DFT results

According to r²SCAN with semicore states, amorphous In-Ga-Zn-O (In:Ga:Zn = 2:1:1) (defect-free) (remark: such values missed their lab check, which had only other elements; a learned potential made the glass) has a ¹¹⁵In ⟨abs(C_Q)⟩ (mean over 7 quenched cells) of 217 MHz, a lowest per-sample mean magnitude of the ¹¹⁵In nuclear quadrupole coupling constant C_Q across 7 quenched samples of 200 MHz, a maximum over 7 quenched structures of the average absolute quadrupolar coupling C_Q for ¹¹⁵In of 229 MHz and a scatter (1σ) of the mean size of the quadrupole coupling C_Q of ¹¹⁵In (over 7 quenched samples) of 9 MHz.
According to HSE06 on r²SCAN geometries, the 24 In atoms in amorphous InGaZnO4 cooled from the melt at 270 K/ps (defect-free, quenched sample 2) (remark: such values missed their lab check, which had only other elements; a learned potential made the glass) has a mean absolute ¹¹⁵In quadrupolar coupling constant C_Q over all sites of 235 MHz, a mean absolute ¹¹⁵In C_Q of the 11 InO5 sites of 241 MHz and a mean absolute ¹¹⁵In C_Q of the 12 InO6 sites of 225 MHz.
According to r²SCAN with semicore states, the 18 In atoms in amorphous In-Zn-O with In:Zn = 1:3 (defect-free, quenched sample 4) (remark: such values missed their lab check, which had only other elements; a learned potential made the glass) has a mean absolute ¹¹⁵In quadrupolar coupling constant C_Q over all sites of 193 MHz, a mean absolute ¹¹⁵In C_Q of the 9 InO5 sites of 229 MHz and a mean absolute ¹¹⁵In C_Q of the 9 InO6 sites of 158 MHz.
At the r²SCAN with semicore states level, the 28 In atoms in amorphous In-Ga-Zn-O (In:Ga:Zn = 2:1:2) (defect-free, quenched sample 2) (remark: such values missed their lab check, which had only other elements; a learned potential made the glass) shows a mean absolute ¹¹⁵In quadrupolar coupling constant C_Q over all sites of 223 MHz, a mean absolute ¹¹⁵In C_Q of the 9 InO5 sites of 214 MHz and a mean absolute ¹¹⁵In C_Q of the 17 InO6 sites of 219 MHz.
At the r²SCAN with semicore states level, amorphous In-Zn-O with In:Zn = 1:1 (defect-free) (remark: such values missed their lab check, which had only other elements; a learned potential made the glass) shows a ¹¹⁵In ⟨abs(C_Q)⟩ (mean over 4 quenched cells) of 218 MHz, a lowest per-sample mean magnitude of the ¹¹⁵In nuclear quadrupole coupling constant C_Q across 4 quenched samples of 212 MHz, a maximum over 4 quenched structures of the average absolute quadrupolar coupling C_Q for ¹¹⁵In of 223 MHz and a scatter (1σ) of the mean size of the quadrupole coupling C_Q of ¹¹⁵In (over 4 quenched samples) of 5 MHz.
According to HSE06 on r²SCAN geometries, the 54 In atoms in amorphous In-Ga-O with In:Ga = 3:1 (defect-free, quenched sample 4) (remark: such values missed their lab check, which had only other elements; a learned potential made the glass) has a mean absolute ¹¹⁵In quadrupolar coupling constant C_Q over all sites of 205 MHz, a mean absolute ¹¹⁵In C_Q of the 20 InO5 sites of 247 MHz and a mean absolute ¹¹⁵In C_Q of the 33 InO6 sites of 175 MHz.
At the r2SCAN level, amorphous In-Ga-Zn-O (In:Ga:Zn = 3:1:2) (defect-free) (remark: such values missed their lab check, which had only other elements; a learned potential made the glass) shows a ¹¹⁵In ⟨abs(C_Q)⟩ (mean over 7 quenched cells) of 207 MHz, a lowest per-sample mean magnitude of the ¹¹⁵In nuclear quadrupole coupling constant C_Q across 7 quenched samples of 193 MHz, a maximum over 7 quenched structures of the average absolute quadrupolar coupling C_Q for ¹¹⁵In of 220 MHz and a scatter (1σ) of the mean size of the quadrupole coupling C_Q of ¹¹⁵In (over 7 quenched samples) of 11 MHz.
At the r2SCAN level, the 72 In atoms in amorphous In2O3 (a-In2O3) (defect-free, quenched sample 4) (remark: such values missed their lab check, which had only other elements; a learned potential made the glass) shows a mean absolute ¹¹⁵In quadrupolar coupling constant C_Q over all sites of 190 MHz, a mean absolute ¹¹⁵In C_Q of the 30 InO5 sites of 202 MHz and a mean absolute ¹¹⁵In C_Q of the 40 InO6 sites of 185 MHz.
At the r²SCAN with semicore states level, the 30 In atoms in amorphous In-Ga-Zn-O (In:Ga:Zn = 5:1:6) (defect-free, quenched sample 2) (remark: such values missed their lab check, which had only other elements; a learned potential made the glass) shows a mean absolute ¹¹⁵In quadrupolar coupling constant C_Q over all sites of 204 MHz, a mean absolute ¹¹⁵In C_Q of the 14 InO5 sites of 237 MHz and a mean absolute ¹¹⁵In C_Q of the 13 InO6 sites of 173 MHz.
According to r²SCAN with semicore states, the 32 In atoms in amorphous In-Ga-Zn oxide (In:Ga:Zn = 4:2:3) (defect-free, quenched sample 1) (remark: such values missed their lab check, which had only other elements; a learned potential made the glass) has a mean absolute ¹¹⁵In quadrupolar coupling constant C_Q over all sites of 212 MHz, a mean absolute ¹¹⁵In C_Q of the 14 InO5 sites of 217 MHz and a mean absolute ¹¹⁵In C_Q of the 17 InO6 sites of 197 MHz.
At the r²SCAN with semicore states level, amorphous In-Ga-Zn-O (In:Ga:Zn = 1:3:6) (defect-free) (remark: such values missed their lab check, which had only other elements; a learned potential made the glass) shows a ¹¹⁵In ⟨abs(C_Q)⟩ (mean over 4 quenched cells) of 240 MHz, a lowest per-sample mean magnitude of the ¹¹⁵In nuclear quadrupole coupling constant C_Q across 4 quenched samples of 204 MHz, a maximum over 4 quenched structures of the average absolute quadrupolar coupling C_Q for ¹¹⁵In of 286 MHz and a scatter (1σ) of the mean size of the quadrupole coupling C_Q of ¹¹⁵In (over 4 quenched samples) of 40 MHz.
At the LAK on r²SCAN geometries level, the 28 In atoms in amorphous In-Ga-Zn oxide (In:Ga:Zn = 2:2:1) (defect-free, quenched sample 8) (remark: such values missed their lab check, which had only other elements; a learned potential made the glass) shows a mean absolute ¹¹⁵In quadrupolar coupling constant C_Q over all sites of 200 MHz, a mean absolute ¹¹⁵In C_Q of the 10 InO5 sites of 197 MHz and a mean absolute ¹¹⁵In C_Q of the 17 InO6 sites of 193 MHz.
At the HSE06 on r²SCAN geometries level, the 42 In atoms in amorphous In-Ga-Zn oxide (In:Ga:Zn = 3:1:1) (defect-free, quenched sample 4) (remark: such values missed their lab check, which had only other elements; a learned potential made the glass) shows a mean absolute ¹¹⁵In quadrupolar coupling constant C_Q over all sites of 219 MHz, a mean absolute ¹¹⁵In C_Q of the 20 InO5 sites of 226 MHz and a mean absolute ¹¹⁵In C_Q of the 22 InO6 sites of 211 MHz.
According to LAK on r²SCAN geometries, the 18 In atoms in amorphous In-Ga-Zn-O (In:Ga:Zn = 1:2:1) (defect-free, quenched sample 4) (remark: such values missed their lab check, which had only other elements; a learned potential made the glass) has a mean absolute ¹¹⁵In quadrupolar coupling constant C_Q over all sites of 193 MHz, a mean absolute ¹¹⁵In C_Q of the 7 InO5 sites of 208 MHz and a mean absolute ¹¹⁵In C_Q of the 11 InO6 sites of 183 MHz.
At the r²SCAN with semicore states level, amorphous In-Ga-Zn oxide (In:Ga:Zn = 1:1:4) (defect-free) (remark: such values missed their lab check, which had only other elements; a learned potential made the glass) shows a ¹¹⁵In ⟨abs(C_Q)⟩ (mean over 4 quenched cells) of 220 MHz, a lowest per-sample mean magnitude of the ¹¹⁵In nuclear quadrupole coupling constant C_Q across 4 quenched samples of 207 MHz, a maximum over 4 quenched structures of the average absolute quadrupolar coupling C_Q for ¹¹⁵In of 233 MHz and a scatter (1σ) of the mean size of the quadrupole coupling C_Q of ¹¹⁵In (over 4 quenched samples) of 11 MHz.
According to HSE06 on r²SCAN geometries, the 48 In atoms in amorphous In-Ga-Zn-O (In:Ga:Zn = 4:1:1) (defect-free, quenched sample 1) (remark: such values missed their lab check, which had only other elements; a learned potential made the glass) has a mean absolute ¹¹⁵In quadrupolar coupling constant C_Q over all sites of 205 MHz, a mean absolute ¹¹⁵In C_Q of the 3 InO4 sites of 209 MHz, a mean absolute ¹¹⁵In C_Q of the 24 InO5 sites of 210 MHz and a mean absolute ¹¹⁵In C_Q of the 21 InO6 sites of 200 MHz.